Calculated properties

Crystal, Case, Method, Remark, C_Q(⁷¹Ga) [MHz]
low-density amorphous InGaZnO4 (4.75 g/cm³), "Ga atom (bonded to 4 O; 3.69 Å from the defect) at an O vacancy (charge +2; the missing O was bonded to 1 Ga and 2 Zn; nearest metals Ga at 2.5 Å, Zn at 2.8 Å, Zn at 2.9 Å, In at 3.0 Å and Ga at 3.7 Å)", HSE06 on r2SCAN geometries, such values missed their lab check; a learned potential made the glass, -20.3